First-principles data

crystal  symmetry  theory  result
Ta2Mo3(103)  I4/mmm  r2SCAN+rVV10  surface energy γ 3.66 J/m^2
NbSb3O7  C2221  HSE06 hybrid DFT  calculated E_gap 2.08 eV